Calculated properties

[PBEsol] cubic MoTa [#227]: formation enthalpy = -0.09 eV atom⁻¹
[HSE06] tetragonal Bi2Sn2ZrTi [#99]: formation enthalpy = -0.28 eV atom⁻¹
[PBEsol] triclinic HgZn3Sr4As4 [#1]: formation enthalpy = -0.76 eV atom⁻¹
[PBEsol] Ag2GaBSeS3 [P1]: formation enthalpy = -0.37 eV atom⁻¹
[MS1] Sn2PbSi [R3m]: formation enthalpy = 0.23 eV atom⁻¹
[PET-OMat-S (machine-learned potential)] monoclinic AuAg2Pd6Lu3 [#12]: formation enthalpy = -0.82 eV atom⁻¹
[SevenNet-0+D3(BJ) (machine-learned potential)] PbCd3S4 [I-42m]: formation enthalpy = -0.61 eV atom⁻¹
[vdW-DF-cx] tetragonal Au3Sb [#139]: formation enthalpy = 0.05 eV atom⁻¹
[r2SCAN] rhombohedral AlMgSr2 [#160]: formation enthalpy = -0.06 eV atom⁻¹
[PBEsol] orthorhombic Al2CaTe4 [#66]: formation enthalpy = -0.76 eV atom⁻¹
[PBEsol] monoclinic SnMgLi2Se4 [#10]: formation enthalpy = -0.92 eV atom⁻¹
[mBEEF] rhombohedral MgCaS2 [#166]: formation enthalpy = -1.97 eV atom⁻¹
[HSE06] orthorhombic CuAgRuTa [#47]: formation enthalpy = 0.11 eV atom⁻¹
[PET-OMat-S (machine-learned potential)] YAg3P [P4mm]: formation enthalpy = -0.40 eV atom⁻¹
[BLYP+D3(BJ)+SOC] cubic IrCdAgH6 [#216]: formation enthalpy = 0.12 eV atom⁻¹
[PBEsol] Ga5As4Sb [Imm2]: formation enthalpy = -0.26 eV atom⁻¹